According to RPBE ΔSCF on r²SCAN+rVV10 geometries, a Cr atom (in C5CrO5; bonded to 5 C, and to 2 Cu of the surface) of reacted Cr(CO)6 (split into C5CrO5 (on Cu) and CO (on Cu)) on bare (111)-oriented copper surface (surface concentration Γ = 1.14 nm⁻²) (remark: its lab check passed, but had no case like this; its calibration, in a metal, may not carry over; other products may be lower; less sure for a transition metal in a compound) has a core-level Cr 2p3/2 binding energy (from the Fermi level, calibrated to one measured line) of 574.38 eV.